We ran r2SCAN meta-GGA on tetragonal Ag3Al5 (110) [P4/mmm, tetragonal] (4.0 Å thick film) (remark: doubtful) and found that its DOS near E_F (about ±0.2 eV) is 0.463 states/eV per atom.
We ran r2SCAN meta-GGA on orthorhombic Mn2Rh3Si (010) [Cmmm, orthorhombic] (12.6 Å thick film) and found that its DOS near E_F (about ±0.2 eV) is 0.419 states/eV per atom, its spin polarization near E_F is 36.27 % and its highest spin magnetic moment among all atomic sites is 4.133 μ_B.
We ran r2SCAN+rVV10 on tetragonal Ta2AuAl [P4/mmm, tetragonal] and found that its DOS near E_F (about ±0.2 eV) is 0.504 states/eV per atom and its mean Fermi velocity ⟨v_F⟩ is 4.236 10⁵ m/s.
We ran r2SCAN meta-GGA on a (110) slab of cubic uranium antimonide (USb) [Pm-3m, cubic] (7.8 Å thick film) and found that its DOS near E_F (about ±0.2 eV) is 0.780 states/eV per atom, its spin polarization near E_F is 67.94 % and its highest spin magnetic moment among all atomic sites is 2.911 μ_B.
We ran HISS on the (110) surface of CoAg3Zn4 [P4/mmm] (10.1 Å film) and found that its DOS near E_F (about ±0.2 eV) is 0.272 states/eV per atom.
We ran DFT (PBEsol) on monoclinic In3Se2S2 [C2/m, monoclinic] and found that its DOS near E_F (about ±0.2 eV) is 0.184 states/eV per atom, its VRH shear modulus G is 28.38 GPa, its Young's modulus (Voigt–Reuss–Hill average) is 70.66 GPa, its Voigt-Reuss-Hill Poisson ratio ν_VRH is 0.245, its longitudinal sound velocity v_l (polycrystalline) is 3.819 km/s and its transverse sound velocity v_t of the polycrystalline aggregate is 2.220 km/s.
We ran BEEF-vdW on monoclinic Ca2RhF8 (001) [C2/m, monoclinic] (12.7 Å thick film) and found that its DOS near E_F (about ±0.2 eV) is 0.549 states/eV per atom, its spin polarization near E_F is -98.74 % and its highest spin magnetic moment among all atomic sites is 0.691 μ_B.
We ran HSE06 hybrid DFT on orthorhombic Ca2Al3 (100) [Fdd2, orthorhombic] (5.1 Å thick film) and found that its DOS near E_F (about ±0.2 eV) is 0.422 states/eV per atom.